Compound & Space group & Method & Result \\
\hline
RbLaSnBr6 & P312 & r²SCAN & density ρ 3.627 g/cc; average nearest-neighbor distance 3.015 angstrom; cell parameter a 7.741 angstrom; unit cell dimension c 7.256 angstrom; average of the 6 shortest interatomic distances from the La site 2.955 angstrom \\
Ag3Tl3TeSe5 & Cm & r²SCAN & density ρ 8.340 g/cc; average nearest-neighbor distance 2.783 angstrom; cell parameter a 7.137 angstrom; cell parameter along the b axis 12.31 angstrom; unit cell dimension c 7.035 angstrom; interaxial angle β in the conventional cell 109.9 ° \\
AgGaC4P2N2 & Cmm2 & GGA-PBEsol & density ρ 1.948 g/cc; average nearest-neighbor distance 1.493 angstrom; cell parameter a 8.543 angstrom; cell parameter along the b axis 9.798 angstrom; unit cell dimension c 6.428 angstrom; average of the 4 shortest interatomic distances from the Ga site 1.956 angstrom \\
Ta2WAl3 & R-3m & r²SCAN & density ρ 10.85 g/cc; average nearest-neighbor distance 2.700 angstrom; cell parameter a 5.093 angstrom; unit cell dimension c 12.81 angstrom; average of the 16 shortest interatomic distances from the Ta site 3.047 angstrom \\